DFT results

Within transition-state theory on r2SCAN+rVV10, the reaction [C2H3O2]* + Ru(EtCp)2 → EtCp* + [C2H3O2]Ru(EtCp)* (Ru(EtCp)2 = bis(ethylcyclopentadienyl)ruthenium) at a full inhibitor layer of acetic acid (bound by AcOH + OH* → C2H3O2* + H2O; 5.4 per nm²) on amorphous Al2O3 with 7.2 OH per nm² (1.11 nm² cell, gas at 10 Pa) (remark: not checked against measurements; from a constrained structure, not a true saddle; one patch of a glass that a learned potential made; the reference layer relaxed to a lower form; the slab has a lower form; with estimated vibrations) is found to have a log10 of the probability of reaction per gas-surface collision at 250 °C of -49.0.
A C atom (bonded to H and 2 N; C-N 1.33 Å) of intact adsorbed 1,2,4-triazole on Mo(110), with half a layer of O in threefold hollows (2×1) (coverage 0.89 per nm²) was studied in r2SCAN ΔSCF on r2SCAN+rVV10 geometries (remark: its lab check passed, but had no case like this), where its EB(C 1s) (EF = 0, calibrated to one experimental line) equals 286.24 eV.
Within HSE06-D3(BJ)//r2SCAN+rVV10, the reaction MoO2Cl* + H2 → MoHO2* + HCl on non-crystalline HfO2 with 6.7 OH nm⁻², on which O-H* + MoO2Cl2 → O-MoO2Cl* + HCl has taken place (1.19 nm² cell) (remark: not checked against measurements; one patch of a glass that a learned potential made) is found to have an overall energy change of reaction from isolated reactants to isolated products of 1.17 eV.
Within LAK on r2SCAN geometries, an In atom (neighbours O at 2.08, 2.16, 2.17, 2.20, 2.25 and 2.32 Å; nearest metal Ga at 2.97 Å; 4.4 Å from the defect) at an O vacancy holding two H (charge +1; as two H on metals; the missing O was bonded to 2 In, 1 Ga and 1 Zn; nearest metals Ga at 2.1 Å, In at 2.2 Å, Zn at 2.3 Å, In at 2.5 Å and Zn at 3.2 Å) in amorphous InGaZnO4 (remark: a learned potential made the glass; the structure isn't a minimum in HSE06; the isotropic part lacks core polarization; this form is never the stable one in HSE06) is found to have an A_iso(¹¹⁵In) of -39.7 MHz, a principal value of A(¹¹⁵In) with the smallest magnitude of -26.1 MHz, a middle eigenvalue of the In-115 hyperfine matrix (ordered by magnitude) of -45.8 MHz and an A_max(¹¹⁵In) (hyperfine principal value of largest magnitude) of -47.4 MHz.
Within RPBE on rescaled r2SCAN geometries, a freestanding 0.8 nm (0001) film of MoP (molybdenum phosphide) (space group P-6m2) (5 atomic layers, both faces Mo-terminated, with 5.5 N atoms/nm² adsorbed in an ordered layer on the top face, 300 K, current along [1-100]) (remark: not checked against measurements) is found to have a width-normalised Sharvin conductance GSh/W of 4.66 G₀/nm, a Sharvin conductance per unit area of 0.451 ×10¹⁵ S/m², a ratio of ballistic conductance per cross-sectional area to that of the bulk of 0.756 and a relative conductivity σ/σ_bulk (constant-τ approximation, same τ for both) of 0.292.
Within DD-PBE0 on HSE06 geometries, a substitutional In atom adjacent to a substitutional In atom (InSi–InSi) in silicon-I (charge -1, spin 1/2, about D3d symmetry) is found to have a combined contribution of all indium atoms to the net spin magnetisation of 0.47 electrons and a combined contribution of all silicon atoms to the net spin magnetisation of 0.53 electrons.
Within r2SCAN+rVV10, wurtzite AlN alloyed with B at 25% of cation sites, where B-containing and B-free basal cation planes alternate (stress-free, Al36B12N48 cell) is found to have a static dielectric constant perpendicular to c at fixed strain of 9.51 and a c-axis static dielectric constant, strain-clamped of 9.60.
H interstitial in amorphous Ga-Zn-O (Ga:Zn = 2:1) (mean over samples, Fermi level at the conduction band minimum, against ½H2) was studied in HSE06 (relaxed in HSE06) (remark: a learned potential made the glass; not checked against measurements), where its min. E_f over sites (charge state +1) equals -0.31 eV and its formation energy E_f at the most favorable site for charge -1, with the -1 state restricted to the hydride equals 0.03 eV.
The mean line of the regular O atoms inside the amorphous HfO2 in a stack of HfO2 film on the Ga-terminated GaAs(001) substrate was studied in r2SCAN ΔSCF on HSE06 geometries (remark: one small model of the interface), where its EB(O 1s) vs. GaAs VBM, calibrated on one measured line equals 529.89 eV.
Within HSE06 on r2SCAN geometries, an In atom (bonded to 5 O at 2.13 to 2.31 Å) in amorphous In-Ga-Zn oxide (In:Ga:Zn = 2:1:1) (defect-free, quenched sample 5) (remark: such values missed their lab check, which had only other elements; a learned potential made the glass) is found to have a C_Q(¹¹⁵In) of 107 MHz.
interstitial O in amorphous Ga2O3 (at a site where it rests at charge 0 as a peroxide ion, with O bonded to Ga at 1.92 Å, Ga at 2.08 Å, and O bonded to Ga at 1.89 Å, Ga at 2.10 Å) was studied in HISS (remark: a learned potential made the glass; not checked against measurements, and a related check on crystals missed; a single hole may be bound too weakly; one site in one model; includes a lasting rearrangement of the glass), where its trap depth Ec − Et (−/2−) equals 2.38 eV and its trap level Et − Ev (−/2−) equals 2.35 eV.
Within r²SCAN, palladium at the coincidence-lattice interface of copper (111) with the titanium-terminated (111) face of TiN (one solute atom per 0.66 nm², matched at 4:3 surface cells, rotated by 30°, TiN strained by -2.4% and -2.4%) (remark: this method missed its lab check; an idealized interface, with no sites tried inside the TiN; the conductor would break within itself first) is found to have a Rice-Wang change in work of separation per solute atom, solute on the TiN fracture surface (negative if embrittling) of -0.03 eV and an areal change in work of separation caused by the solute (negative if embrittling), solute on the TiN fracture surface of -0.01 J/m².
The reaction NH2(surface) + 1/2 F2(g) → F(surface) + 1/2 N2(g) + H2(g) on F-substituted AlN(0001) (6.0 NH2 replaced per nm², top Al initially 75% NH2-capped and 25% NH3-capped) (1.00 nm² cell) was studied in rev-vdW-DF2//r2SCAN+rVV10 (remark: not checked against measurements; the polar slab has an unscreened field), where its coverage-averaged reaction energy, 0 → this coverage equals -3.35 eV.
the reaction Co(Me-amd)* + H* → Co* + HMe-amd* on Co(0001) (HMe-amd: N,N'-dimethylacetamidine, Me-amd: N,N'-dimethylacetamidinate) was studied in optB88-vdW//rev-vdW-DF2 (remark: the same calculation in rev-vdW-DF2 missed its lab check; the saddle is only one stage's, and another may be higher; DFT didn't follow the whole path), where its transition-state energy relative to the separately adsorbed reactants equals 1.70 eV.
a free-standing (111) film of 5 cation layers cut from cubic P-43m ZrO2 (at -6% biaxial strain, bare, held to its symmetry) was studied in r2SCAN+rVV10 (remark: not checked against measurements; keeps its phase only while its symmetry is held), where its effective coordination number (ECN) in cation layer 1, counting from the positively polarised face equals 6.5, its effective coordination number (ECN) in cation layer 2, counting from the positively polarised face equals 7.1, its effective coordination number (ECN) in cation layer 3, counting from the positively polarised face equals 7.0, its effective coordination number (ECN) in cation layer 4, counting from the positively polarised face equals 7.0 and its effective coordination number (ECN) in cation layer 5, counting from the positively polarised face equals 6.7.
Within RPBE + defect scattering theory, an Al interstitial (Al_i) in Al6 Re1 (space group Cmcm) (remark: not checked against measurements; only the initial slope, as a whole at.% may add far less; a host atom left its site as it relaxed; another form has nearly the same energy) is found to have a Tr(Δρ0)/(3c) (c → 0) of 61.7 μΩ cm per at.%.
the gas-phase DEA channel Ge(SiH3) + e⁻ → Ge⁻ + SiH3 was studied in ωB97M-V//ωB97X-D3(BJ) (remark: not checked against measurements), where its 0 K thermochemical limit for the reaction equals 1.20 eV.
Within HSE, missing O atom with 2 H atoms added, near the boundary of amorphous Al2O3 on amorphous InGaZn4O7 (0.4 Å into the amorphous Al2O3 from interface 2) (remark: one site in one model; one charge is only metastable; includes a wider rearrangement of the stack; this method missed its lab check) is found to have a thermodynamic transition level ε(+2/+1) relative to the valence band maximum of amorphous InGaZn4O7 of 4.43 eV and a thermodynamic transition level ε(+2/0) relative to the valence band maximum of amorphous InGaZn4O7 of 2.99 eV.
Within optB88-vdW//r2SCAN+rVV10, dichlorobis(cyclopentadienyl)hafnium adsorbed on a full inhibitor layer of acetic acid (bound by AcOH → C2H3O2* + ½ H2; 7.6 per nm²) on clean (0001) facet of Ru (1.57 nm² cell) (remark: not checked against measurements) is found to have a molecular E_ads, negative for exothermic adsorption of -0.60 eV.
the reaction Rh(cod)(Cp)* → Rh(cyclo[CH2CH2CHCHCH2CHCHCH])(Cp)* + H* on Rh(111) precovered with 3.8 NH per nm² (1.57 nm² cell, cod: 1,5-cyclooctadiene) was studied in harmonic transition-state theory on rev-vdW-DF2 (remark: this method missed its lab check on clean surfaces' barriers; any barrier to entering the layer is left out; may be too fast, as any rise to the separated fragments isn't counted), where its log10 of the reactive uptake coefficient at 300 °C, excluding site blocking by the layer equals -0.7.
Within r2SCAN-D4//ωB97X-D3(BJ), the reaction Mo(CO)5(PH3)(g) + e⁻ → Mo(CO)4(PH3)⁺(g) + CO(g) + 2e⁻ (remark: not checked against measurements) is found to have a 0 K thermochemical limit for the reaction of 9.64 eV.
Within r2SCAN on r2SCAN+rVV10 geometries, the reaction Ta-O + H2O → Ta-OH + H-O of one molecule with one Ta-O bond in amorphous Ta2O5 (at one 1.92 Å bond picked for a low product, with the attacked Ta bonded to 6 O, and the leaving O to 2 Ta at an angle of 143° to the bond) (remark: barely checked against measurements; a learned potential made the glass; probably about 0.2 eV too low, to judge by coupled cluster on molecules; the search is unsure in glasses with a metal; the attacked bond doesn't fully break) is found to have a reaction barrier measured from the free molecule and the empty glass of 0.54 eV.
Within r2SCAN on HSE06 geometries, a N vacancy (VN) in sinoite (disilicon dinitride oxide) (charge 0, spin 1/2, about C1 symmetry, nucleus: N with 3 Si at 1.71 to 1.73 Å, 1.72 Å from the atom with the most spin) (remark: a lower, rearranged state exists; the state is in doubt; in a test radical the isotropic part was over 25% off the all-electron value) is found to have a ¹⁴N isotropic hyperfine coupling constant of 19.4 MHz and an axial part b of the ¹⁴N hyperfine interaction (A∥ = a_iso + 2b) of 1.87 MHz.
the zinc–tin neutral-atom pair in isolation (lowest electronic state found, relative to the separate atoms) was studied in scalar-relativistic r2SCAN (remark: not checked against measurements), where its pair interaction energy at an interatomic distance of 0.3 Å equals 9244.5 eV, its pair interaction energy at an interatomic distance of 0.35 Å equals 6198.3 eV, its pair interaction energy at an interatomic distance of 0.4 Å equals 4349.8 eV, its pair interaction energy at an interatomic distance of 0.45 Å equals 3110.6 eV, its pair interaction energy at an interatomic distance of 0.5 Å equals 2212.1 eV and its pair interaction energy at an interatomic distance of 0.6 Å equals 1189.4 eV.